Simulation summary

V2GaC MAX phase, Sb_Ga, 1-in-8 replacement | MGGAC | density of states within about 0.4 eV of the Fermi level 0.578 states/eV per atom
FeRhCo2 in No. 119, Ni_Rh, 1-in-8 replacement | r2SCAN meta-GGA | substitution energy 0.02 eV
VTaO4(010) slab in No. 14, 9.4 Å slab | HSE06 hybrid DFT | mean distance to the nearest neighbour 1.910 Å | distance between the film's outermost nuclei 9.110 Å | shortest distance between two atoms 1.837 Å
Pt4Ni5 in No. 139 | SevenNet-0 (machine-learned potential) | shear modulus (Hill average) 70.76 GPa | Young's modulus (Hill average) 192.0 GPa | elastic constant C11 336.8 GPa | elastic constant C12 142.4 GPa | elastic constant C13 196.2 GPa | elastic constant C33 263.9 GPa
RbAu2AsS4 in I222 | HSE06 hybrid DFT | calculated smallest direct gap 2.487 eV | hole mass (harmonic mean over directions) 0.780 m_e
CePd2In8 in No. 12 | HSE06 hybrid DFT | density of states within about 0.4 eV of the Fermi level 0.450 states/eV per atom
BaIr2BAs in I4mm, (100) surface, 6.0 Å film | r2SCAN meta-GGA | mean distance to the nearest neighbour 2.362 Å | distance between the film's outermost nuclei 4.973 Å | shortest distance between two atoms 1.983 Å
Cu2FeSnS4 in I-42m, (100) surface, 5.4 Å film | HSE06 hybrid DFT (remark: not the ground state) | work function 5.67 eV